Pb2TiHfO6 (space group #25), -2% biaxial strain in the (001) plane by GLLB-SC -> computed band gap 3.86 eV
ScInN2 (space group #38) by rev-vdW-DF2 -> directionally averaged hole effective mass (harmonic mean) 0.664 m0
NbVC (space group #129) by LAK -> mean density of states in a window of roughly ±0.2 eV centred on EF 0.388 states/eV per atom
HfSnO4 (space group Cmmm) by PET-OMat-S (machine-learned potential) (remark: without LO-TO splitting) -> highest-frequency Γ mode without LO–TO splitting 737 1/cm